Simulation summary

pristine surface of amorphous InGaZnO4, surface O atom (bonded to Ga and In, and to Zn of the adsorbate; 1.1 Å below the adsorbate-free surface's top heavy atom; one of 2 alike) beside reacted ZnMe2 (split into CH3Zn (on O) and CH3 (on In)), surface coverage 0.86 nm⁻² / r2SCAN+rVV10 (remark: one small patch, and a learned potential made the glass; other products may be lower) / oxygen–gallium bond length 1.80 angstrom / oxygen–indium bond length 2.12 angstrom / bond length between surface O and adsorbate Zn 1.95 angstrom